Computed values

InAl7N8 (Cm), Sr on In's site, an ordered alloy by DFT-HSE06 -> distance from the Sr atom to its nearest neighbour, N (charge +1) 2.27 Å, displacement of the Sr atom from the lattice site (charge +1) 0.19 Å, distance from the Sr atom to its nearest neighbour, N (charge 0) 2.26 Å, displacement of the Sr atom from the lattice site (charge 0) 0.17 Å